Computed values

Calculations on monolayer Al₂SSe₂ in the α-In₂Se₃ structure with atomic sequence Se–Al–S–Al–Se from bottom to top (geometry optimized from a polar guess, CN 4 metal at the bottom and CN 6 metal at the top) with r²SCAN (remark: not checked against measurements) yield a VBM relative to the vacuum level above of -6.880 eV and a conduction band minimum relative to the top vacuum level of -4.767 eV.
With rev-vdW-DF2 with HSE06 band edges, we obtain for a Pd interstitial defect (Pdᵢ) in ordered AlSb₀.₅As₀.₅ (No. 115) (ordered alloy, chemical potentials referenced to the elemental phases) (remark: a lower state may be missing; not checked against measurements) a formation energy (E_F = E_g/2) of 0.53 eV and a preferred defect charge q with the electron chemical potential at mid-gap of 0.00 e.
With rev-vdW-DF2, we obtain for Ru(cyclo[CCHCHCHCHCH]) adsorbed on Ru/Si-terminated CsCl-type RuSi(110) precovered with 14.4 Si per nm² (surface cell area 0.97 nm²) (remark: this method missed its lab check on clean surfaces; the surface itself rearranges; it binds differently on the clean surface) a weakening of adsorption relative to the clean surface (positive if weaker) of -1.48 eV.
With HSE06 on r2SCAN geometries, we obtain for an O atom (bonded to 3 In and 1 Ga; 2.51 Å from the defect) at interstitial H (charge -1; as a hydroxyl; nearest metals Ga at 2.4 Å, Ga at 2.4 Å, In at 3.0 Å, In at 3.0 Å and Zn at 3.3 Å) in amorphous oxide with a metal composition of In:Ga:Zn = 3:1:1 (remark: such values missed their lab check; a learned potential made the glass; metals trap two of the electrons, and in HSE06 such forms are almost never as stable as charge +1; includes a lasting rearrangement of the glass) a NQCC C_Q for ¹⁷O of -2.84 MHz.